## Sb<sub>4</sub>H<sub>3</sub>Cl<sub>9</sub> (Pm)
DFT-r2SCAN results
high-frequency dielectric constant ε<sub>∞</sub>: 3.29

## ThSe<sub>2</sub>O<sub>6</sub> (C2/c)
DFT-r2SCAN results
high-frequency dielectric constant ε<sub>∞</sub>: 3.62

## GdLuO3 (R3c)
DFT-PBEsol results
high-frequency dielectric constant ε<sub>∞</sub>: 4.58
wavenumber of the lowest optical phonon at the Γ point: 112 1/cm
highest zone-centre vibrational frequency including the LO shift: 599 1/cm

## AlOCl (Pmmn)
HSE06+D3 results
high-frequency dielectric constant ε<sub>∞</sub>: 2.93
wavenumber of the lowest optical phonon at the Γ point: 127 1/cm
highest zone-centre vibrational frequency including the LO shift: 832 1/cm

## Li4BaTe3 (P4/mmm)
DFT-r2SCAN results
high-frequency dielectric constant ε<sub>∞</sub>: 5.37
wavenumber of the lowest optical phonon at the Γ point: 46 1/cm
highest zone-centre vibrational frequency including the LO shift: 387 1/cm

## Sr2LuTaO6 (P21/c)
DFT-r2SCAN results
high-frequency dielectric constant ε<sub>∞</sub>: 4.12
wavenumber of the lowest optical phonon at the Γ point: 84 1/cm
highest zone-centre vibrational frequency including the LO shift: 812 1/cm

## LuCsS<sub>2</sub> (P6<sub>3</sub>/mmc)
DFT-r2SCAN results
high-frequency dielectric constant ε<sub>∞</sub>: 4.71
wavenumber of the lowest optical phonon at the Γ point: 35 1/cm
highest zone-centre vibrational frequency including the LO shift: 291 1/cm

## Rb3YCl6 (R-3c)
DFT-HSE06 results
high-frequency dielectric constant ε<sub>∞</sub>: 2.27
wavenumber of the lowest optical phonon at the Γ point: 34 1/cm
highest zone-centre vibrational frequency including the LO shift: 282 1/cm

## GaIn<sub>3</sub>Br<sub>4</sub> (Pmm2)
DFT-r2SCAN results
high-frequency dielectric constant ε<sub>∞</sub>: 7.52

## La<sub>4</sub>O<sub>4</sub>Te<sub>3</sub>I<sub>4</sub> (P2)
DFT-r2SCAN results
high-frequency dielectric constant ε<sub>∞</sub>: 5.11

## TaI3Br2 (P63/mmc)
DFT-r2SCAN results
high-frequency dielectric constant ε<sub>∞</sub>: 3.96

## GeCl<sub>4</sub> (P2<sub>1</sub>/c)
DFT-r2SCAN results
high-frequency dielectric constant ε<sub>∞</sub>: 2.60